Calculations on MgZnSi2N4 [Pc] with DFT-PBE (remark: doubtful: it includes the strain energy of another functional's geometry) yield a ZnSiN₂–MgSiN₂ mixing energy (Pna21 endmembers as reference) of -4.235 meV per atom.
Calculations on Si₂GeO₆ [C222] with DFT-PBE (remark: doubtful: it includes the strain energy of another functional's geometry) yield a SiO₂–GeO₂ mixing energy (P6222 endmembers as reference) of 6.671 meV per atom.